Simulation summary

r2SCAN+rVV10 gives wurtzite-type Al0.83Sc0.17N with gadolinium substituted on 16.7% of the cation sites (cell and ions relaxed to zero stress, single Al32Sc8Gd8N48 SQS cell) (remark: this method missed its lab check) a piezoelectric coupling coefficient kt^2 of 13.8 %.
r2SCAN+rVV10 gives GaN (wurtzite), Mg content 8.33% and Ti content 8.33% of cation sites (cell and ions relaxed to zero stress, single Ga40Mg4Ti4N48 SQS cell) (remark: not checked against measurements) a piezoelectric coupling coefficient kt^2 of 2.7 %.
PBEsol gives wurtzite Ga0.75Sc0.25N with compensating vacancies on 2.08% of the cation sites and compensating vacancies on 2.08% of the N sites (stress-free, one quasi-random Ga35Sc12N47 cell) (remark: not checked against measurements) a piezoelectric coupling coefficient kt^2 of 6.1 %.
LDA predicts that GaN (wurtzite), Zn content 25% and Ti content 25% of cation sites (cell and ions relaxed to zero stress, single Ga24Zn12Ti12N48 SQS cell) (remark: not checked against measurements) has a piezoelectric coupling coefficient kt^2 of 3.3 %.
r2SCAN predicts that AlN (wurtzite), Mg content 8.33% and Zr content 8.33% of cation sites ((0001) film, equibiaxial strain -3%, one SQS realization, cell contents Al40Mg4Zr4N48) (remark: the same calculation in r2SCAN+rVV10 missed its lab check) has a piezoelectric coupling coefficient kt^2 of 4.2 %.
LDA predicts that wurtzite-type Al0.75Sc0.25N with lanthanum substituted on 8.33% of the cation sites ((0001) film, equibiaxial strain -1%, one SQS realization, cell contents Al32Sc12La4N48) (remark: the same calculation in r2SCAN+rVV10 missed its lab check) has a piezoelectric coupling coefficient kt^2 of 14.8 %.
r2SCAN predicts that AlN (wurtzite), Sr content 12.5% and Zr content 12.5% of cation sites (cell and ions relaxed to zero stress, single Al36Sr6Zr6N48 SQS cell) (remark: the same calculation in r2SCAN+rVV10 missed its lab check) has a piezoelectric coupling coefficient kt^2 of 5.7 %.
LDA gives AlN (wurtzite), Zn content 16.7% and Zr content 16.7% of cation sites ((0001) film, equibiaxial strain -3%, one SQS realization, cell contents Al32Zn8Zr8N48) (remark: the same calculation in r2SCAN+rVV10 missed its lab check) a piezoelectric coupling coefficient kt^2 of 5.8 %.